W3Pt [Pm-3n] / GGA-PBEsol / bulk modulus: 320 GPa
Cd1 I2 O2 Sr2 [C2/m], constrained to the Sr₂ZnO₂I₂ lattice / GGA-PBEsol / bulk modulus: 44 GPa
C₄₈H₂₀I₄ [P-1] / PET-MAD-S 1.6+D3(BJ) (machine-learned potential) / bulk modulus: 10 GPa
Bi1 Ge1 Ta1 [P4/nmm] / PET-OMat-S (machine-learned potential) / bulk modulus: 112 GPa
AlB2-type NbB2 [P6/mmm] / rev-vdW-DF2 / bulk modulus: 287 GPa
Co1 Cu3 Pd2 Sn6 [P3m1] / MACE-MPA-0 (machine-learned potential) / bulk modulus: 85 GPa
PdCu4Ga [F-43m] / MACE-MPA-0 (machine-learned potential) / bulk modulus: 114 GPa
Kr [Fm-3m], external pressure of 4 GPa / r²SCAN+D3(BJ) / bulk modulus: 24 GPa [measured: Kr (fcc, Fm-3m) at ambient pressure: bulk modulus = 3.5 GPa]